First-principles data

According to GGA-PBEsol, tetragonal Li$_{2}$Cu$_{2}$SeTe (P4mm) has a c$_{33}$ of 72.29 GPa, a c$_{44}$ of 20.14 GPa, a ν (Hill average) of 0.316, a longitudinal wave speed c$_{L}$ in a polycrystal of 3.676 km s⁻¹, a polycrystalline transverse sound velocity of 1.908 km s⁻¹ and a θ$_{D}$ from the mean sound velocity of 247.6 K.
At the GGA-PBE level, rhombohedral PbSi$_{5}$N$_{8}$ (R$\bar{3}$m) shows a c$_{33}$ of 460.1 GPa and a c$_{44}$ of 172.5 GPa.
According to LDA, tetragonal yttrium aluminum arsenide YAlAs$_{2}$ (P4/mmm) has a c$_{33}$ of 166.2 GPa, a c$_{44}$ of 21.74 GPa, a ν (Hill average) of 0.280, a longitudinal wave speed c$_{L}$ in a polycrystal of 5.172 km s⁻¹, a polycrystalline transverse sound velocity of 2.860 km s⁻¹ and a θ$_{D}$ from the mean sound velocity of 341.4 K.
According to GGA-PBE, HfGeO4 (I41/a) has a c$_{33}$ of 296.1 GPa and a c$_{44}$ of 70.08 GPa.
At the GGA-PBEsol level, trigonal copper indium scandium oxide Cu$_{3}$In$_{2}$ScO$_{6}$ (P$\bar{3}$m1) shows a c$_{33}$ of 358.0 GPa, a c$_{44}$ of 18.06 GPa, a ν (Hill average) of 0.369, a longitudinal wave speed c$_{L}$ in a polycrystal of 5.736 km s⁻¹, a polycrystalline transverse sound velocity of 2.613 km s⁻¹ and a θ$_{D}$ from the mean sound velocity of 369.9 K.
According to PBE+D3(BJ), trigonal Zn$_{2}$SeTe (P3m1) has a c$_{33}$ of 87.23 GPa, a c$_{44}$ of 9.78 GPa, a ν (Hill average) of 0.391, a longitudinal wave speed c$_{L}$ in a polycrystal of 3.490 km s⁻¹, a polycrystalline transverse sound velocity of 1.474 km s⁻¹ and a θ$_{D}$ from the mean sound velocity of 167.2 K.
At the GGA-PBEsol level, KYS2 (R-3m) shows a c$_{33}$ of 77.20 GPa, a c$_{44}$ of 28.79 GPa, a ν (Hill average) of 0.236, a longitudinal wave speed c$_{L}$ in a polycrystal of 5.231 km s⁻¹, a polycrystalline transverse sound velocity of 3.074 km s⁻¹ and a θ$_{D}$ from the mean sound velocity of 346.7 K.
At the PBE+D3 level, CdZnS2 (P3m1) (on the lattice of CdZnSe2) shows a c$_{33}$ of 77.50 GPa and a c$_{44}$ of 19.50 GPa.
At the GFN1-xTB (tight binding) level, Ge5Si7 (P3m1) shows a c$_{33}$ of 155.7 GPa and a c$_{44}$ of 30.23 GPa.
According to GGA-PBEsol, tetragonal indium aluminum phosphide InAl$_{2}$P$_{3}$ (I$\bar{4}$m2) (constrained to the InAl$_{2}$As$_{3}$ lattice) has a c$_{33}$ of 83.19 GPa, a c$_{44}$ of 47.04 GPa, a ν (Hill average) of 0.181, a longitudinal wave speed c$_{L}$ in a polycrystal of 5.782 km s⁻¹, a polycrystalline transverse sound velocity of 3.608 km s⁻¹ and a θ$_{D}$ from the mean sound velocity of 407.2 K.
According to r2SCAN+D3(BJ), tetragonal HO (P4$_{1}$2$_{1}$2) has a c$_{33}$ of 34.60 GPa, a c$_{44}$ of 16.16 GPa and a ν (Hill average) of 0.216.
According to GGA-PBE, NiBi2 (P31m) has a c$_{33}$ of 43.54 GPa, a c$_{44}$ of 8.46 GPa, a ν (Hill average) of 0.332, a longitudinal wave speed c$_{L}$ in a polycrystal of 2.395 km s⁻¹, a polycrystalline transverse sound velocity of 1.200 km s⁻¹ and a θ$_{D}$ from the mean sound velocity of 136.5 K.